HfO₂ (Pca2₁), O vacancy neighboring an Al atom occupying a Hf lattice site, global-minimum configuration found for each charge state by r²SCAN (remark: not checked against measurements) → V_rel (q = -1, EF = VBM) -6.0 Å3, V_rel (q = -1, EF = CBM) -7.8 Å3, biaxial strain coefficient of the formation energy ((001) plane, tensile strain positive) in charge state -1, Fermi energy at the valence-band maximum 79 meV/%, dE_f/dε (uniaxial stress ∥ [100], tensile ε > 0, q = -1, EF = E_VBM) 20 meV/%
diamond cubic Si, interstitial H atom neighboring an interstitial C atom, global-minimum configuration found for each charge state by HSE06 → V_rel (q = -1, EF = VBM) 5.9 Å3, V_rel (q = -1, EF = CBM) 8.8 Å3, minimum dE_f/dε over defect orientations for biaxial tensile strain in the (001) plane, q = -1, EF at the VBM -139 meV/%, maximum dE_f/dε over defect orientations for biaxial tensile strain in the (001) plane, q = -1, EF at the VBM 131 meV/%, minimum ∂E_form/∂ε over orientations, uniaxial tension along [110] with lateral relaxation, charge state -1, Fermi level at Ev -76 meV/%, maximum strain derivative of the defect formation energy over orientations, uniaxial tension along [110], charge state -1, Fermi level at the VBM 108 meV/%